DFT results

crystal	space group	case	theory	remark	result
Mg2ScPt3	P4/mmm	-	HSE06 hybrid DFT	-	lowest optical phonon at the zone centre (negative if imaginary) 83.48 cm⁻¹
CsKNa2Te2	P4mm	-	DFT (PBEsol)	-	volume 37 Å³/atom
LaInGa	P3m1, No. 156	-	PET-MAD-S 1.6 (machine-learned potential)	without LO-TO splitting	top optical phonon 193 cm-1
CuCNS	P6_3mc, No. 186	-	DFT (PBEsol)	-	static permittivity 6
cupric molybdate-III	-	-3% isotropic strain within the (010) plane	HSE06 hybrid DFT	not the ground state	net moment 0.2 μB/atom
BiSb3O8	C2, No. 5	+3% isotropic strain within the (001) plane	r2SCAN meta-GGA	-	lowest optical phonon at the zone centre (negative if imaginary) 50.81 cm⁻¹; mean electronic relative permittivity 4.926; long-wavelength refractive index (mean over directions) 2.220
ScCdAlO4	R3m	-	DFT (PBEsol)	doubtful: two programs disagree under PBEsol	lattice thermal conductivity along the c axis at 300 K 3.648 W/(m K)
ordered BeSiAs0.5P1.5	C2, No. 5	-	Hartree-Fock	doubtful: it includes the strain energy of another functional's geometry	energy of mixing from BeSiP2 and BeSiAs2 in the I-42d structure 5.307 meV/atom
ordered Mg0.6Zn0.4O	R-3m, No. 166	-	r2SCAN meta-GGA	-	volume 9 Å³/atom
TiAuAl	F-43m	-	DFT (PBEsol)	doubtful: two programs disagree under PBEsol	hole mass (harmonic mean over directions) 1.805 m_e
Ca2Bi2O7	C2/m	on the lattice of Ca2V2O7	r2SCAN meta-GGA	without LO-TO splitting	top optical phonon 763 cm-1
PtNiS4	C2/m	-	PBEsol+DMFT	-	largest lasting moment of a d shell in the paramagnet 0.068 μB; largest instantaneous moment of a d shell 1.020 μB; mass enhancement of the quasiparticles 1.088